Computed values

Formula  Space group  Functional  Result
Ac3 Ca1 P2 Te2  #166  isotropic Eliashberg theory in PBEsol  Tc (isotropic Migdal–Eliashberg) 0.0 K
Ga2 H8 K1 Na1  #166  r²SCAN+rVV10  volume per atom 12.8 A^3/atom